First-principles data

According to r²SCAN+rVV10, CuGaSe₂(110) on MoO₃(100) has an ideal work of separation (W_sep) of 0.42 J/m2, a closest atomic contact across the interface of 1.96 Å and an interface dipole of -1.46 eV.